First-principles data

Calculations on monoclinic ordered LiCl0.75Br0.25 in C2/m, No. 12 with PBE yield a CBM effective mass of 0.44 m_0.

With rev-vdW-DF2, we obtain for a sheet of WMoO6 in Pmn21 (2 layers) a CBM effective mass of 0.52 m_0.

Calculations on a sheet of monoclinic Bi3SbTe6 in Pm, No. 6 (1 layer) with LDA yield a CBM effective mass of 0.09 m_0.

Calculations on a sheet of PbHgTe2 in R3m (1 layer) with SCAN yield a CBM effective mass of 0.04 m_0.

Calculations on Al3Ga5Te2Se2S4 in P1 with PBEsol yield a CBM effective mass of 0.64 m_0.

Calculations on orthorhombic ordered Al0.5Ga0.5H3 in Imma, No. 74 with PBE yield a CBM effective mass of 0.38 m_0.

Calculations on Zn6TeSO4 in Cm with PW91 yield a CBM effective mass of 0.12 m_0.

Calculations on W3MoS2O6 in Cm with r2SCAN yield a CBM effective mass of 0.74 m_0.

Calculations on a sheet of hexagonal boron nitride (BN) in P-6m2, No. 187 (2 layers) with GLLB-SC yield a CBM effective mass of 0.54 m_0.

In the lab, Sb2Se3 (Pnma) shows an electron mass of 2.2 m_e. With LDA, we obtain for orthorhombic antimony(III) selenide (Sb2Se3) in Pnma, No. 62 a CBM effective mass of 0.16 m_0.

With rev-vdW-DF2, we obtain for a sheet of orthorhombic magnesium dichloride (MgCl2) in Pmma, No. 51 (2 layers) a CBM effective mass of 0.37 m_0.

With PBEsol, we obtain for monoclinic PbCdHgSeTe2 in Cm, No. 8 a CBM effective mass of 0.21 m_0.